Computed values

orthorhombic PtTe2 (platinum ditelluride) [Cmcm, no. 63]; r2SCAN+rVV10; Pt 5d orbital occupancy per atom 8.8; centroid of the occupied Pt 5d PDOS (EF = 0) -3.85 eV; Te 5s orbital occupancy per atom 1.9; centroid of the occupied Te 5s PDOS (EF = 0) -11.92 eV; Te 5p orbital occupancy per atom 4.1; centroid of the occupied Te 5p PDOS (EF = 0) -3.86 eV